DFT results

ZrTiIr(111) slab in Pnma, no. 62
functional: DFT (r2SCAN)
surface energy: 2.18 J/m²

Ta2NbS6(0001) slab in P-31m, no. 162
functional: r2SCAN+D4
surface energy: 0.16 J/m²